Simulation summary

| Compound | Space group | Theory | Electronic DOS in a window of about ±0.2 eV centered on the Fermi energy [states/eV per atom] |
|---|---|---|---|
| RuNi₃Si₄ | Pm | DFT (PBEsol) | 0.228 |